Computed values

TlNiCoSe2 (I-4m2) by r²SCAN → largest atomic moment 1.99 μB, magnetisation 0.00 T, size of the spin polarisation at Fermi level 0.0 %, lead of parallel spins over the best other order -11 meV per magnetic atom